DFT results

[DFT-r2SCAN] KCuO [I41/amd]: net magnetic moment μ = 0.0 μB/atom
[DFT-r2SCAN] SrTiGeO5 [C2/c]: net magnetic moment μ = 0.0 μB/atom